Calculated properties

With r2SCAN ΔSCF on r2SCAN+rVV10 geometries, we obtain for an F atom (bonded to Hf of the surface; accepting an H bond from O) of reacted F2 (split into 2 × F (on Hf)) on hydroxylated (001) face of monoclinic-phase HfO2 bearing 7.6 bridging OH groups per square nanometer (surface coverage 0.95 nm⁻²) (remark: not checked against measurements; other products may be lower) a chemical shift ΔE_b of the fluorine 1s binding energy relative to fluorine bonded to fluorine in F2 vapour of -7.43 eV, an initial-state part of the F 1s XPS chemical shift relative to fluorine bonded to one neighboring fluorine in F2 vapor of -4.54 eV and a F 1s binding-energy shift due to final-state effects (relative to F bonded to F in F2 gas) of -2.89 eV.